Computed values

According to r²SCAN+rVV10, from the optical spectrum, AlHf₃S₆ (#12) has an ω_p,intra of 3.53 eV. According to r²SCAN, from the optical spectrum, CsLiYTe₃ (#63) has an ω_p,intra of 1.81 eV. According to PBEsol, from the optical spectrum, Mg₂RhAg (#225) (wavelength: 633, thickness: 10) has an ω_p,intra of 6.57 eV. According to r²SCAN, from the optical spectrum, Tb₁₂P₃Se₁₀ (#2) has an ω_p,intra of 3.36 eV. According to r²SCAN, from the optical spectrum, NbMo₂Ga (#131) has an ω_p,intra of 2.78 eV. At the r²SCAN, from the optical spectrum level, ZrNi₄Zn (#216) shows an ω_p,intra of 2.97 eV. At the r²SCAN+rVV10, from the optical spectrum level, Li₂Ca₂N (#166) shows an ω_p,intra of 3.81 eV. At the r²SCAN+rVV10, from the optical spectrum level, PbSb2 (P4/nmm) shows an ω_p,intra of 6.96 eV. At the r²SCAN, from the optical spectrum level, In₂Bi₃ (#220) shows an ω_p,intra of 2.76 eV. At the r²SCAN, from the optical spectrum level, Li₄Bi₂O (#65) (wavelength: 633, thickness: 10) shows an ω_p,intra of 6.88 eV. At the r²SCAN, from the optical spectrum level, rhodium monotelluride (#194) shows an ω_p,intra of 5.81 eV. At the PBEsol, from the optical spectrum level, K3C4S (R-3m) (wavelength: 1064, thickness: 10) shows an ω_p,intra of 2.33 eV. According to r²SCAN, from the optical spectrum, TaRuSi (#62) has an ω_p,intra of 3.15 eV. According to r²SCAN, from the optical spectrum, Sr4TiMo3O12 (P4/mmm) (wavelength: 633, thickness: 10) has an ω_p,intra of 2.07 eV. At the r²SCAN, from the optical spectrum level, BaNdNbVO₆ (#113) shows an ω_p,intra of 1.94 eV. According to r²SCAN, from the optical spectrum, Hf₃GeN (#63) has an ω_p,intra of 3.45 eV.